1. Sr4ZrTi3O12 [Pmmm], at 6 GPa: r2SCAN CBM effective mass 0.65 m0